When substitutional Pt on the Ta site (Pt(Ta)) in B-tantalum pentoxide is calculated with r2SCAN, the Bader charge of the Pt atom (defect charge -3) is 1.11 e.
When ScHCl [R3̄m, No. 166] (r2SCAN lattice parameters and atomic positions) is calculated with PBEsol + Boltzmann transport with a constant mean free path (remark: the same calculation in r2SCAN missed its lab check; without dispersion, so weakly bound layers or chains may lie too far apart; a component's sign depends on the scattering that is assumed; so anisotropic that a polycrystal's value can lie far from the mean; numerically unsure, as it hardly conducts in one direction), the ordinary weak-field Hall coefficient at 295 K (negative if electron-like) (field along a) is -60.1 ×10⁻¹⁰ m³/C, the ordinary weak-field Hall coefficient at 295 K (negative if electron-like) (field along c) is -18.8 ×10⁻¹⁰ m³/C and the ordinary weak-field Hall coefficient at 295 K (negative if electron-like) (averaged over directions) is -46.3 ×10⁻¹⁰ m³/C.
When the etch step (*O)2SiF2 + HF(g) + NH3(g) → (*O)SiF3 + *OH + NH3(g) (HF breaking the Si-O back bond, with NH3 as the proton's relay; once the site has reacted with 1 HF) on α-cristobalite SiO2(101) with 4.9 F per nm² (1.63 nm² cell) is calculated with HSE06-D3(BJ)//r2SCAN+rVV10 (remark: the saddle covers only a later part of the step), the computed gap of the thin slab with its surface states (at the transition state) is 7.82 eV.
We ran ωB97M-V//ωB97X-D3(BJ) on the gas-phase dissociative electron attachment e⁻ + Ru(C6H6)(C4H6) → Ru(C6H6)⁻ + 1,3-C4H6 (ligand: butadiene) (remark: not checked against measurements) and found that its thermochemical threshold energy at 0 K is 3.10 eV.
When the gas-phase dissociative electron attachment e⁻ + GeMe(SiH3) → Ge(SiH3)⁻ + CH3 is calculated with ωB97M-V//ωB97X-D3(BJ) (remark: not checked against measurements), the thermochemical threshold energy at 0 K is 1.09 eV.
We ran DD-PBE0 on HSE06 geometries on a H–H defect pair (Hᵢ–Hᵢ) in rutile titanium dioxide [P4₂/mnm, No. 136] (charge 0, spin 1, about C1 symmetry, nucleus: Ti with 6 O at 1.99 to 2.04 Å, 5.46 Å from the atom with the most spin) and found that its net spin on the atom (in its Voronoi cell) is 0.583 electrons.
When Pt2ZrIn [Fm-3m] (r2SCAN structure) is calculated with PBEsol + Boltzmann transport with a constant mean free path (remark: the same calculation in r2SCAN missed its lab check; the lattice has imaginary phonons at 295 K in one or more functionals), the ordinary weak-field Hall coefficient at 295 K (negative if electron-like) is 0.053 ×10⁻¹⁰ m³/C.
We ran HSE06 on r2SCAN geometries on an O atom (bonded to 2 Ga; 3.75 Å from the defect) at interstitial H (charge +1; as a hydroxyl; nearest metals Ga at 2.5 Å, Zn at 2.6 Å, Ga at 2.8 Å, Ga at 3.4 Å and Zn at 3.5 Å) in amorphous gallium-zinc oxide (5:1 Ga:Zn) (remark: such values missed their lab check; a learned potential made the glass; includes a lasting rearrangement of the glass) and found that its quadrupole coupling C_Q of ¹⁷O is -5.41 MHz.
We ran harmonic transition-state theory on RPBE//rev-vdW-DF2 on the reaction Si2H6* → SiH3SiH2* + H* on Si-terminated tetragonal MoSi2(112) precovered with 4.0 N(CH3)2 per nm² (1.24 nm² cell) (remark: the barrier may be too high, as the path starts above the reactants' lowest state; the saddle is mainly another motion than the bond's breaking; the reactant is unbound in this method, so this means little) and found that its log10 of the forward rate constant in s⁻¹ (200 °C) is -10.6, its log10 of the forward rate constant in s⁻¹ (300 °C) is -6.9 and its log10 of the forward rate constant in s⁻¹ (400 °C) is -4.3.
When Nb at a substitutional site (Nb(Ge)) in diamond-cubic germanium [Fd3̄m, No. 227] is calculated with DD-RSH-CAM (remark: a charge may not be stable; a further charge may be stable; this method missed its lab check), the highest stable charge is 1 e and the lowest stable charge is -2 e.
When an In atom (with a share of the trapped electrons; neighbours O at 2.14, 2.20, 2.31, 2.52 and 2.54 Å; nearest metal In at 3.04 Å; 2.67 Å from the defect) at interstitial H (charge -1; as a hydroxyl; nearest metals In at 2.4 Å, Ga at 2.5 Å, In at 2.5 Å, In at 2.7 Å and Ga at 3.0 Å) in amorphous indium-gallium oxide (1:1 In:Ga) is calculated with r2SCAN (remark: a learned potential made the glass; metals trap two of the electrons, and in HSE06 such forms are almost never as stable as charge +1; includes a lasting rearrangement of the glass), the gain of s electrons in the atom's sphere (relative to the same atom without the defect) is 0.09.
When the reaction N(surface) + 3 HCl(g) → 3 Cl(surface) + NH3(g) on Cl-substituted β-Si₃N₄(0001) (rearranged, initially clean, 1.3 N replaced per nm², 3 Cl per replaced N) (A = 1.50 nm² per surface cell) is calculated with RPBE//r2SCAN+rVV10 (remark: not checked against measurements; a rebuilt layer, which a real surface needn't reach; its edge-sharing tetrahedra may be unusually reactive), the mean reaction energy (from zero up to this coverage) is -5.96 eV and the mean reaction energy (from 0.7 per nm² up to this coverage) is -6.64 eV.